DFT results

compound  space group  theory  calculated band gap less the depth of the self-trapped hole's level [eV]
trigonal Na<sub>3</sub>Ge<sub>3</sub>SbSi<sub>2</sub>O<sub>14</sub>  P321, trigonal  derived from HSE06, and from the study of self-trapping (r²SCAN, with the carrier's self-interaction removed)  1.27
orthorhombic K<sub>2</sub>CuCl<sub>3</sub>  Pnma, orthorhombic  derived from HSE06, and from the study of self-trapping (r²SCAN+rVV10, with the carrier's self-interaction removed)  3.07
triclinic Ba<sub>3</sub>NbVO<sub>7</sub>(O<sub>2</sub>)  P1, triclinic  derived from HSE06, and from the study of self-trapping (r²SCAN, with the carrier's self-interaction removed)  2.60
orthorhombic Mg<sub>3</sub>V<sub>2</sub>O<sub>8</sub>  Cmce, orthorhombic  derived from HSE06, and from the study of self-trapping (r²SCAN+rVV10, with the carrier's self-interaction removed)  3.31
monoclinic SiTeO<sub>4</sub>  P2<sub>1</sub>/m, monoclinic  derived from HSE06, and from the study of self-trapping (r²SCAN+rVV10, with the carrier's self-interaction removed)  3.04
orthorhombic Cs<sub>2</sub>TcO<sub>3</sub>F<sub>3</sub>  Cmc2<sub>1</sub>, orthorhombic  derived from HSE06, and from the study of self-trapping (r²SCAN+rVV10, with the carrier's self-interaction removed)  1.75
hexagonal Sr<sub>5</sub>V<sub>3</sub>O<sub>13</sub>  P-6, hexagonal  derived from HSE06, and from the study of self-trapping (r²SCAN+rVV10, with the carrier's self-interaction removed)  1.58
Al8O7Cl8  P-1  derived from HSE06, and from the study of self-trapping (r²SCAN+rVV10, with the carrier's self-interaction removed)  1.47